DFT results

NbNiTe$_5$ (P2$_1$/m)
functional: r2SCAN
mean density of states in a window of roughly ±0.4 eV centred on E$_F$: 0.324 states/eV per atom

AuIr$_2$Zn$_4$ (Cmmm), Cd$_{Zn}$ defect (11-fold site), 1 of 16 replaced
functional: PBEsol
mean density of states in a window of roughly ±0.4 eV centred on E$_F$: 0.313 states/eV per atom

Au$_3$Pd$_8$ (C2/m)
functional: r2SCAN
mean density of states in a window of roughly ±0.4 eV centred on E$_F$: 1.371 states/eV per atom

HfN$_2$Ti (R$\bar{3}$m), Ti$_{Hf}$ (q = 0) defect, 28 atoms per supercell
functional: PBEsol
mean density of states in a window of roughly ±0.4 eV centred on E$_F$: 0.407 states/eV per atom

HfPdIn (P31m), Pb substituting for In, 1 in 9
functional: PBEsol
mean density of states in a window of roughly ±0.4 eV centred on E$_F$: 0.490 states/eV per atom

Al$_8$RhY$_2$ (P4/mmm)
functional: r2SCAN
mean density of states in a window of roughly ±0.4 eV centred on E$_F$: 0.288 states/eV per atom

MgGa2 (I4/mmm)
functional: HSE06
mean density of states in a window of roughly ±0.4 eV centred on E$_F$: 0.352 states/eV per atom

Al$_8$LaMg$_3$ (P3m1), Ge$_{Al}$ defect (site 1 of 4), dopant: Ge, 12.5%
functional: SG4
mean density of states in a window of roughly ±0.4 eV centred on E$_F$: 0.451 states/eV per atom